First-principles data

Sr2NBr (R-3m) by G₀W₀@r²SCAN (with r²SCAN's spin-orbit coupling added) → calculated direct bandgap Eg,dir (G0W0 with SOC) 3.34 eV, lowest direct bandgap relative to the fundamental bandgap (one-shot GW with spin-orbit interaction) 0.11 eV
rhombohedral lithium lanthanum sulfide LiLaS2 (R-3m, rhombohedral) by G₀W₀@r²SCAN (with r²SCAN's spin-orbit coupling added) → calculated direct bandgap Eg,dir (G0W0 with SOC) 4.05 eV, lowest direct bandgap relative to the fundamental bandgap (one-shot GW with spin-orbit interaction) 0.71 eV
triclinic Ag2VO2(AsO4) (P-1, triclinic) by G₀W₀@r²SCAN (with r²SCAN's spin-orbit coupling added) → calculated direct bandgap Eg,dir (G0W0 with SOC) 3.19 eV, lowest direct bandgap relative to the fundamental bandgap (one-shot GW with spin-orbit interaction) 0.04 eV
rhombohedral bismuth titanium oxide Bi4Ti3O12 (R3, rhombohedral) by G₀W₀@r²SCAN (with r²SCAN's spin-orbit coupling added) → calculated direct bandgap Eg,dir (G0W0 with SOC) 4.05 eV, lowest direct bandgap relative to the fundamental bandgap (one-shot GW with spin-orbit interaction) 0.12 eV